LDA run on 2H-TaS2 in P63/mmc, two-dimensional crystal, layer count 5 finished: density of states within about 0.2 eV of the Fermi level = 0.760 states/eV per atom